DFT results

r2SCAN run on Hf₅H₃ (space group R3̄m, No. 166) finished: degree of current spin polarization (negative when minority-spin dominated) = 0.0 %, minimum plasma frequency over all directions = 1.01 eV, largest principal value of the plasma frequency tensor = 4.04 eV, ρ × λ = 18.6 10⁻¹⁶ Ω m², resistivity × electron MFP, best axis = 12.8 10⁻¹⁶ Ω m², highest ρλ among the transport axes = 183.2 10⁻¹⁶ Ω m²
r2SCAN, from the optical spectrum run on BeOs₂Si (space group Fm3̄m, No. 225), wavelength: 400, thickness: 10 finished: plasma frequency of the conduction electrons = 8.88 eV
r2SCAN run on MoRb₂Cs₂O₅ (space group C2, No. 5) finished: high-frequency dielectric constant ε∞ = 3.09, min. optical phonon freq. (Γ point) = 48 cm-1, highest Γ-point phonon frequency including LO–TO splitting = 806 cm-1
a calculation of effective masses (r2SCAN on HSE06's structure, without spin-orbit coupling) run on Ta₃Bi₄Sr₈SbO₂₄ (space group P1̄, No. 2) finished: ⟨mh*⟩ (r²SCAN) = 1.25 m0, DOS effective mass of electrons mde = 0.52 m0, m*e along the lightest axis = 0.41 m0, effective electron mass mn* in the direction of largest mass = 0.65 m0, energy separation to the next conduction band at the CBM = 0.71 eV, hole DOS mass = 2.11 m0
r2SCAN run on Lu₂B₂N (space group R3̄m, No. 166) finished: minimum plasma frequency over polarization directions = 3.37 eV, fraction of incident solar radiation absorbed by a flat surface = 61 %, −ε′/ε″ (633 nm) = 0.00, R(633 nm) = 38 %, visible light transmittance of a film 10 nm thick = 37 %
r2SCAN run on MoRb₃N₃ (space group Cmcm, No. 63) finished: volume per atom = 26.0 Å3/atom
r2SCAN run on NbFeN₂ (space group P6₃/mmc, No. 194) finished: mass density = 7.32 g/cc, cohesive energy Ec = 5.86 eV per atom, N(EF) = 0.141 per eV per atom
PBEsol, at 300 K with vibrations run on In₂ErPm (space group Fm3̄m, No. 225) finished: mean atomic volume at T = 300 K from the PBEsol functional with lattice vibrations = 26.26 Å3/atom